DFT results

At the r²SCAN+D3(BJ)-ATM level, Sc2Rh2TeS (P-4m2) shows an energy of mixing from ScRhTe and ScRhS in the F-43m structure of 50.05 meV/atom.
According to HSE06, KCuS (Pnma) has a mean electron effective mass of 0.57 electron masses.
According to PBEsol, Y₃Au₂ (Cmmm) has a density of states within about 0.2 eV of the Fermi level of 1.078 states/eV per atom, a shear modulus (Hill average) of 19.68 GPa, a Young's modulus (Hill average) of 53.43 GPa, a Drude plasma energy (mean over directions) of 3.037 eV, a resistivity times mean free path, ρλ (mean over directions) of 16.95 10⁻¹⁶ Ω m² and a Poisson's ratio (Hill average) of 0.357.
According to HSE06, MgGa₂ (C2/c) has a density of states within about 0.2 eV of the Fermi level of 0.356 states/eV per atom.
According to r²SCAN+SOC, WPd₃ (I4/mmm) has a volume of 14.8 Å³ per atom.
At the MACE-MPA-0+D3(BJ) (machine-learned potential) level, CsI2 (C2/m) (remark: without LO-TO splitting) shows a highest zone-center phonon frequency of 173 cm⁻¹.
At the HISS level, Mg6S2Te3Se (P1) shows a mean electron effective mass of 0.22 electron masses.
According to r²SCAN+rVV10, Ge₃Te₄ (R3̄m) has a lowest optical phonon at the zone centre (negative if imaginary) of 26.02 cm⁻¹.
At the PBEsol level, ordered LaCN₂I₀.₅Br₀.₅ (Pm) shows a transverse speed of sound in a polycrystal of 2.590 km/s and an elastic Debye temperature of 333.1 K.
At the PBEsol level, ordered Cs₀.₅Rb₀.₅YSe₂ (P6̄m2) shows a hole mass (harmonic mean over directions) of 0.546 m_e, a shear modulus (Hill average) of 23.23 GPa, a Young's modulus (Hill average) of 58.08 GPa, an elastic constant C11 of 68.32 GPa and an elastic constant C12 of 24.01 GPa.
At the MACE-MPA-0 (machine-learned potential) level, Sr₂Ga₃Al₄Si (P4̄m2) shows a volume of 21.3 Å³ per atom.
At the BLYP level, RhAg4 (I4/m) shows a volume of 18.3 Å³ per atom.
According to AM05, La₁₀CuAu (I4/mmm) has a calculated band gap of 0.00 eV.
At the SevenNet-l3i5 (machine-learned potential) level, ordered Cd₀.₄Hg₀.₆Te (R3m) (-3% biaxial strain in the (0001) plane) shows a volume of 35.4 Å³ per atom.
According to PET-OMat-S (machine-learned potential), CaAgIn (I4/mmm) has a formation energy of -0.36 eV per atom.
According to PBEsol, LaYSbC₂ (I4mm) has a Drude plasma energy (mean over directions) of 4.722 eV, a Drude plasma energy (in the basal plane) of 5.702 eV, a Drude plasma energy (along c) of 1.371 eV, a resistivity times mean free path, ρλ (mean over directions) of 15.61 10⁻¹⁶ Ω m², a resistivity times mean free path, ρλ (in the basal plane) of 10.77 10⁻¹⁶ Ω m² and a resistivity times mean free path, ρλ (along c) of 151.5 10⁻¹⁶ Ω m².
At the LAK level, HfMoN (P4/nmm) shows a calculated band gap of 0.00 eV.
According to r2SCAN, WTi2S2Se4 (Cm) has a density of states within about 0.2 eV of the Fermi level of 0.358 states/eV per atom.
According to r2SCAN, TiPtAuLi (I4̄m2) (remark: without LO-TO splitting) has a highest zone-center phonon frequency of 393 cm⁻¹.
According to r2SCAN, ordered Cs₀.₂₅K₀.₂₅Rb₀.₅MgP (I4mm) (+2% biaxial strain in the (100) plane) has a static dielectric constant of 10.6.
At the LDA level, Ti5Pb (Cmmm) shows a density of states within about 0.2 eV of the Fermi level of 1.304 states/eV per atom.
At the Stillinger-Weber (force field) level, Hg₃Se₂Te (Imm2) shows a volume of 29.9 Å³ per atom.
According to r2SCAN, Na₂HgSe₂ (I4/mmm) (+0.8% biaxial strain in the (001) plane) (remark: without LO-TO splitting) has a highest zone-center phonon frequency of 257 cm⁻¹.
At the PBEsol level, ordered KNa₀.₅Li₀.₅Te₀.₅Se₀.₅ (I2₁2₁2₁) shows a lowest optical phonon at the zone centre (negative if imaginary) of 53.77 cm⁻¹.